First-principles data

We ran ωB97M-V/SMD//B3LYP-D4 on the aqueous-phase reaction of water with SiH₂(OH)–OSiH₃ (hydrogen silsesquioxane cluster model) that breaks the Si–O bond (associative reaction in pure water with 3 more waters included explicitly) (remark: this method missed its lab check) and found that its electronic energy of the reactant complex relative to the separated reactants is -29.0 kJ/mol, its electronic energy of the first transition state relative to the separated reactants (Si-O forms and 2 H transfers) is 38.3 kJ/mol, its electronic energy of the intermediate relative to the separated reactants (adduct) is 23.3 kJ/mol, its electronic energy of the second transition state relative to the separated reactants (Si-O breaks and H transfer) is 24.3 kJ/mol and its electronic energy of the product complex relative to the separated reactants is -25.4 kJ/mol.

We ran PBEsol ΔSCF on r²SCAN+rVV10 geometries on an N atom (bonded to 2 Si and 2 Ti of the surface) of adsorbed atomic N on bare C54-TiSi2(001) (coverage 0.64 per nm²) (remark: its lab check passed, but had no case like this; the thin slab distorts; the surface is metastable, as it has a lower form) and found that its core-level N 1s binding energy (from the Fermi level, calibrated to one measured line) is 396.96 eV.

When monoclinic (P21/c) ZrO₂ where Ta occupies 3.12% of the cation sites and N occupies 1.56% of the anion sites (stress-free, Zr₃₁TaO₆₃N SQS supercell, one configuration) is calculated with HSE06 hybrid DFT (remark: not checked against measurements), the calculated band gap (counting any defect levels) is 4.88 eV.

We ran vdW-DF2 on AlCl₃/Rh(111), clean surface (1.01 intact molecules per nm²) (remark: the same calculation in r2SCAN+rVV10 missed its lab check; counts from the monomer, though the vapour can be largely dimers; at best metastable, as a reacted form is lower in r2SCAN+rVV10) and found that its adsorption energy (negative if bound) is -1.39 eV.